First-principles data

| Compound | Case | Theory | Length of the new Cu-O bond in the product [Å] |
|---|---|---|---|
| hydroxylated monoclinic HfO2(-111), with 2.3 terminal OH and 2.3 bridging OH per nm² | reaction O-H* + Cu(acac)2 → O-Cu(acac)* + Hacac (first ligand exchange), 1.31 nm² cell | r2SCAN+rVV10 | 1.87 |